Simulation summary

Formula  Symmetry  Functional  Result
LiMnO(SO4)  P-1  r2SCAN+U  average volume per atom 10.8 Å³/atom
LuBiO4  R-3m  GGA-PBE  ΔHf -1.87 eV per atom
Na4SI2  P-3m1  HSEsol  theoretical direct band gap 3.72 eV; D_calc 2.72 g/cm^3; formation energy ΔEcp relative to the most competing phases 105 meV per atom
MnPtAs  Pmmn  r²SCAN  maximum local magnetic moment 4.01 μB; spontaneous magnetization 0.94 T; modulus of the electron spin polarization P(EF) 27 %; lowest energy among non-FM spin configurations, referenced to FM 30 meV per magnetic atom